{"compound": "Ta₆Nb₃Hg₃N₄(0001) surface", "space_group": "No. 162", "method": "r2SCAN", "remark": "on (0001), next to Nb", "EFS(H₂ dissociation, adjacent fragments, r²SCAN) [eV]": -0.33}
{"compound": "Pd₅Cu₄Be₉(110) surface", "space_group": "No. 123", "method": "r2SCAN", "remark": "on the PdBe side of (110), next to Be and Pd", "EFS(H₂ dissociation, adjacent fragments, r²SCAN) [eV]": -0.73}
{"compound": "Y5Tl2B8", "space_group": "R-3m", "system": "(0001) surface", "method": "r2SCAN", "remark": "on the Y side of (0001), next to Y", "EFS(H₂ dissociation, adjacent fragments, r²SCAN) [eV]": -2.04}
{"compound": "Ca₄TeO₇(001) surface", "space_group": "No. 4", "method": "r2SCAN", "remark": "on (001), next to Ca and O", "EFS(H₂ dissociation, adjacent fragments, r²SCAN) [eV]": -0.70}
{"compound": "Ni₄RhGaAl₄(11-20) surface", "space_group": "No. 160", "method": "r2SCAN", "remark": "on (11−20), next to Ni and Rh", "EFS(H₂ dissociation, adjacent fragments, r²SCAN) [eV]": -0.65}
{"compound": "EuErRuH6", "space_group": "F-43m", "system": "(111) surface", "method": "r2SCAN", "remark": "on the ErH3 side of (111), next to Er and Eu", "EFS(H₂ dissociation, adjacent fragments, r²SCAN) [eV]": 0.20}
{"compound": "HgZn₃₇MnPtTe₄₀(010) surface", "space_group": "No. 6", "method": "r2SCAN", "remark": "on the second side of (010), next to Mn", "EFS(H₂ dissociation, adjacent fragments, r²SCAN) [eV]": 1.56}
{"compound": "NiZnAs", "space_group": "F-43m", "system": "(210) surface", "method": "r2SCAN", "remark": "on (210), next to Ni and Zn", "EFS(H₂ dissociation, adjacent fragments, r²SCAN) [eV]": -0.23}
{"compound": "YNiGe₂(131) surface", "space_group": "No. 63", "method": "r2SCAN", "remark": "on (131), next to Ni and Y", "EFS(H₂ dissociation, adjacent fragments, r²SCAN) [eV]": -0.28}
{"compound": "MoGaAl(010) surface", "space_group": "No. 63", "method": "r2SCAN", "remark": "on (010), next to Mo", "EFS(H₂ dissociation, adjacent fragments, r²SCAN) [eV]": -0.14}
{"compound": "Ba₄P₂S(001) surface", "space_group": "No. 62", "method": "r2SCAN", "remark": "on (001), next to Ba and P", "EFS(H₂ dissociation, adjacent fragments, r²SCAN) [eV]": -0.25}
{"compound": "Ce₄Ni₃N₇(001) surface", "space_group": "No. 71", "method": "r2SCAN", "remark": "on (001), next to Ce and N", "EFS(H₂ dissociation, adjacent fragments, r²SCAN) [eV]": 0.39}